Simulation summary

crystal, symmetry, system, experiment, method, remark, result
rhombohedral Au3K2RbSb2, #160, -, -, PBE, -, harmonic average of the effective mass of holes over crystal directions 0.444 mₑ
orthorhombic ordered Sc0.75In0.25N, #65, "neutral nitrogen self-interstitial (N_i), pure-element reservoirs, 32-atom supercell", -, PBEsol, -, formation energy 3.48 eV
orthorhombic ordered Sc0.75Al0.25N, #65, "oxygen incorporated on the nitrogen sublattice (O_N) (next to 1 Al and 5 Sc), substitution level 1/16", -, PBE, -, theoretical max. energy gap near E_F 0.367 eV; theoretical energy separation between the highest filled and lowest empty states 0.000 eV
monoclinic Al3AsP2, #8, -, -, PBE+D3, doubtful, electron effective mass m* 0.33 mₑ
monoclinic CoIr2 (001), #15, 6.5 Å thick film, -, PBEsol, -, electronic density of states near the Fermi level (within about 0.2 eV) 1.286 states/eV per atom; spin polarization around the Fermi energy -11.53 %
tungstenite (tungsten disulfide), #194, "2D sheet, 2 layers thick", -, r2SCAN+D3(BJ), -, mean nearest-neighbor separation 2.406 Å; vertical height h between the lowest and highest atoms 9.347 Å; mean interlayer distance 6.223 Å
trigonal CdHgSeTe (11-20), #156, 9.1 Å thick film, -, r²SCAN, -, E_vac − E_CBM 4.38 eV
Zn3GeO4, R3m, "neutral Zn vacancy (site 3 of 3), 32-atom cell, from the pure elements", -, rev-vdW-DF2, "doubtful: the cells may differ in a second way, such as a distortion that only some of them made, so their differences needn't come from the stated change", formation energy 0.61 eV
Hf2IrAgSn2, R3m, "V substituting for Hf (4-fold site), 1 in 8", -, LDA, doubtful, total magnetic moment per cell 1.001 Bohr magnetons; highest spin magnetic moment among all atomic sites 1.242 Bohr magnetons
PdAg3, I4/mmm, "(100) surface, 6.2 Å film", -, LDA, -, work function 4.82 eV
gamma-indium(III) selenide, #169, "neutral selenium vacancy (V_Se) (site 1 of 3), 30-atom supercell", "undoped In2Se3 (γ, P61): band gap = 1.81 eV", PBE, -, theoretical max. energy gap near E_F 1.116 eV; theoretical energy separation between the highest filled and lowest empty states 1.116 eV
tetragonal ordered Zr0.5Ti0.5N, #123, "neutral antisite titanium on the zirconium sublattice (Ti_Zr), pure-element reservoirs, 32-atom supercell", -, PBE, -, formation energy 0.00 eV
monoclinic ordered Hf0.5Zr0.5Cl4, #3, -, -, HSE06, doubtful: it includes the strain energy of another functional's geometry, mixing energy relative to HfCl4 and ZrCl4 in the P2/c structure -0.183 meV/atom
monoclinic ordered Hf0.4Zr0.6S2, #12, -, -, vdW-DF-cx, -, theoretical energy band gap 0.84 eV
tetragonal CdS3Zn2 (100), #119, 3.9 Å thick film, -, PBE, -, E_vac − E_VBM 5.96 eV
monoclinic CoFeSi2 (100), #4, 4.4 Å thick film, -, PET-OMat-S (machine-learned potential), -, surface energy per unit area 2.13 J/m^2